First-principles data

WC predicts that Ag6O2ClBr [Cmmm] has a volume of 17.6 Å³ per atom. PBEsol+SOC predicts that Ni7Ta [I4/mmm] has a density of states within about 0.2 eV of the Fermi level of 1.232 states/eV per atom.